Calculated properties

intermetallic PrFeGa₃ (P4/mmm, #123) by DFT-PBE -> lattice parameter a 6.554 Å, unit cell dimension c 6.511 Å
SnPbSTe (R3m, #160), at p = 3 GPa by rev-vdW-DF2 (remark: doubtful) -> minimum distance from Pb to its nearest neighbors 2.949 Å